DFT results

With B2GP-PLYP-D3(BJ)//ωB97X-D3(BJ), we obtain for the gas-phase dissociative ionization e⁻ + Sn(OH)(dmamp) → Sn(dmamp) + OH⁺ + 2 e⁻ (dmamp: 1-dimethylamino-2-methyl-2-propoxo) (remark: not checked against measurements) a thermodynamic threshold energy at 0 K of 17.10 eV.
With binary-encounter-Bethe (BEB) theory on Hartree-Fock orbitals with an ωB97M-V threshold, we obtain for gaseous WClBr3 (name: tribromochlorotungsten) (remark: not checked against measurements; Hartree-Fock's electronic state may differ from DFT's) a total cross section for ionization by electron impact at 10 eV of 0.346 Å², a total cross section for ionization by electron impact at 12 eV of 0.786 Å², a total cross section for ionization by electron impact at 15 eV of 3.05 Å², a total cross section for ionization by electron impact at 20 eV of 7.93 Å², a total cross section for ionization by electron impact at 30 eV of 13.8 Å² and a total cross section for ionization by electron impact at 50 eV of 18.0 Å².
With r²SCAN, we obtain for a Ge DB backed by three Ge atoms near the Ge(001)/GeO2 interface (1.5 Å into the Ge from interface 2, total charge 0, reaction: Ge-H → bare Ge + H in a nearby bond) (remark: one path at one site in one model; only H's modes are counted; not checked against measurements) a vibrational zero-point term in the forward activation barrier for ¹H of -0.058 eV, a zero-point vibrational energy (ZPVE) correction to the forward barrier height, deuterium case of -0.041 eV, a ZPE correction to the reverse activation energy (H) of -0.039 eV, a ΔZPE of the reverse barrier with deuterium of -0.027 eV, a zero-point energy correction to the reaction energy, with hydrogen of -0.020 eV and a ZPE correction to the reaction energy (D) of -0.014 eV.
With TASK on r2SCAN geometries, we obtain for the monoclinic β polymorph of Ga2O3 (C2/m) with Ga-site Ge doping (site fraction 8.33%, dopant density 3.2×10²¹/cm³) (periodic array of neutral dopants, site beside 4 O, at the undoped r2SCAN lattice, site symmetry m, no spin-orbit coupling) (remark: not checked against measurements; another form is close in energy, and other methods may prefer it) an rms electron–impurity matrix element times supercell volume at momentum transfer 0.87 Å⁻¹, 1.74 eV from the band edge of 130 eV Å³.
With scalar-relativistic r2SCAN, we obtain for an isolated neutral Be–O atom pair (lowest electronic state found, relative to the separate atoms) (remark: not checked against measurements) an E_int at R = 0.6 Å of 62.23 eV, an E_int at R = 0.7 Å of 35.05 eV, an E_int at R = 0.8 Å of 17.37 eV, an E_int at R = 0.9 Å of 6.559 eV, an E_int at R = 1 Å of 0.392 eV and an E_int at R = 1.1 Å of -2.881 eV.
With LAK on r2SCAN geometries, we obtain for an O atom (bonded to 1 In and 2 Ga; to 2 In and 2 Ga without the defect; 3.94 Å from the defect) at an O vacancy holding one H (charge -1; as H on metal; the missing O was bonded to 2 In, 1 Ga and 1 Zn; nearest metals Zn at 1.9 Å, Ga at 2.0 Å, In at 2.6 Å, In at 2.8 Å and Ga at 3.2 Å) in InGaZnO4 (amorphous, low density, 5.53 g/cm³) (remark: such values missed their lab check; a learned potential made the glass; metals trap two of the electrons, and in HSE06 such forms are almost never as stable as charge +1) a ¹⁷O C_Q of -2.76 MHz.
With harmonic transition-state theory on optB88-vdW//rev-vdW-DF2, we obtain for TiF4(ads) + AlCl3(ads) → AlCl3F(ads) + TiF3(ads) on Al-terminated γ-TiAl(110) (remark: the same calculation in rev-vdW-DF2 missed its lab check on barriers) a log10 of the forward rate constant in site⁻¹ s⁻¹ at 200 °C and unit coverages of 3.5, a log10 of the forward rate constant in site⁻¹ s⁻¹ at 300 °C and unit coverages of 5.1, a log10 of the forward rate constant in site⁻¹ s⁻¹ at 400 °C and unit coverages of 6.3 and a lg(k_rev/s⁻¹) at 300 °C, site-normalised, unit coverages of 12.3.
With ωB97M(2)//PBE0-D3(BJ), we obtain for the gas-phase reaction CoCl2(AsH3) → CoCl2 + AsH3 (remark: this method missed its lab check) a DH_298 (bond dissociation enthalpy) of 49.5 kJ mol⁻¹.
With r2SCAN+rVV10, we obtain for the band of the N-H stretch of weakly hydrogen-bonded NH bonded to two Si (one mode per cell) at the reacting site after the step N-H* + Si(nPr)Cl3 → N-Si(nPr)Cl2* + HCl on β-Si3N4(0001) with 6.0 NH2 and 6.0 NH per nm² (1.5 nm² cell) (remark: such values missed their lab check in r2SCAN+rVV10; the product may have lower forms; rough for a hydrogen-bonded group) an anharmonic wavenumber estimated from a Morse potential of 3298 cm⁻¹.
Calculations on a C atom (bonded to 3 H and C) of intact adsorbed EtOH on pristine MgO(100) (coverage 0.71 per nm²) with r2SCAN ΔSCF on r2SCAN+rVV10 geometries yield a C 1s core-electron binding energy (CEBE) from the adsorbate-free substrate's vacuum level on a scale anchored to one measured line of 289.95 eV.
Calculations on one impact of a neutral 30 eV Ar atom on graphite(0001) surface (incident along the normal, on a line that passes 0.70 Å from C at the top and 0.72 Å from C at the top, slab at 0 K, depths below the host's highest atom, negative above it) with r2SCAN molecular dynamics (remark: one trajectory, not a mean) yield a projectile–nearest-atom separation at 1.1 fs of 3.39 Å, a projectile–nearest-atom separation at 6.5 fs of 2.76 Å, a projectile–nearest-atom separation at 12 fs of 2.16 Å, a projectile–nearest-atom separation at 18.1 fs of 1.70 Å, a projectile–nearest-atom separation at 21.2 fs of 1.63 Å and a projectile–nearest-atom separation at 38.4 fs of 2.42 Å.
With GGA-PBEsol, we obtain for orthorhombic CuMg2 in Fddd (with a the shortest axis and c the longest) (remark: not checked against measurements) a ρ₀λ product along a (constant mean free path approximation) of 11.5 ×10⁻¹⁶ Ω m², a b-axis ρ₀λ figure of merit in the constant-mean-free-path approximation of 12.9 ×10⁻¹⁶ Ω m², a ρ₀λ product along c (constant mean free path approximation) of 15.9 ×10⁻¹⁶ Ω m² and an orientation-averaged ρ₀λ figure of merit in the constant-mean-free-path approximation of 13.2 ×10⁻¹⁶ Ω m².